Computed values

According to r2SCAN+U, by a search for non-collinear orders, ScFe3O6 [P21] has a M_tot (noncollinear) of 1.29 μB per formula unit.

According to r2SCAN, RhPd2 [P4/nmm] has an E_f of 0.03 eV per atom.

According to r2SCAN, AlGaFe2 [I4/mmm] has a compression modulus of 136 GPa.

At the revTPSS level, Pt2CoW [I4/mmm] shows an E_f of -0.17 eV per atom.

According to r2SCAN, CuRhRaH6 [P-6m2] has a theoretical density of 6.35 g cm⁻³, a ΔE vs. competing phases of 63 meV per atom, a cohesive energy of 3.05 eV per atom and an electronic DOS g(EF) of 0.11 per eV per atom.

According to r2SCAN, RuCu5O4 [C2/c] has an E_f of -0.53 eV per atom.

At the r2SCAN level, the (10-11) surface of Os3Mn4Tc [P-6m2] shows a surface energy σ of 2.64 J m⁻².

According to r2SCAN, Sc2GaN3 [Pmn21] has a theoretical density of 4.87 g cm⁻³, a ΔE vs. competing phases of 49 meV per atom and a cohesive energy of 5.83 eV per atom.

According to r2SCAN, FeSn2Ge [Cmcm] (remark: the magnetic order is undecided) has a spontaneous magnetization of 0.30 T and a magnitude of the spin polarization at the Fermi level of 26 %.

At the r2SCAN level, Mo2SrO6 [Pmma] shows an E_f of -2.32 eV per atom.

According to r2SCAN, Co3TiB2 [P6/mmm] has a calculated energy band gap of 0.00 eV.

According to r2SCAN, CrTiGe [Pnma] has a G of 80 GPa and an E-modulus of 195 GPa.

According to r2SCAN+U, MnPb2O4 [P-421c] has a compression modulus of 60 GPa.

According to r2SCAN, RuCrO4 [P21/c] has a magnetization M of 0.00 μB/atom.

According to r2SCAN+rVV10, CdSrFr4Te4 [I222] has a calculated energy band gap of 2.11 eV.

At the r2SCAN+rVV10 level, Sn3Pb5TiRb2Cs10S4 [P-1] shows a magnetization M of 0.00 μB/atom.